DFT results

Calculations on HgCuAgGeSe4 (Ama2, orthorhombic) with PET-OMat-S (machine-learned potential) yield a mean atomic volume of 26.0 Å3/atom.

With r²SCAN, we obtain for CuAu5 (P-62m, hexagonal) a ρ of 17.35 g cm⁻³, a mean distance to the closest neighbouring atom of 2.821 Å, a unit-cell parameter a of 4.937 Å, a cell parameter along the c axis of 4.754 Å and an average Cu-site bond length (12 nearest neighbors) of 2.861 Å.

Calculations on PbZrSr2O6 (P2_1/c, monoclinic) with r²SCAN+rVV10 yield a calculated bandgap energy of 2.77 eV.

Calculations on Al5CoRh2W2 (P1, triclinic) (Cm ordering) with GGA-PBEsol yield a mean density of states in a window of roughly ±0.4 eV centred on EF of 0.440 states/eV per atom and a configurational energy (C2/m ordering taken as zero) of 0.901 meV per atom.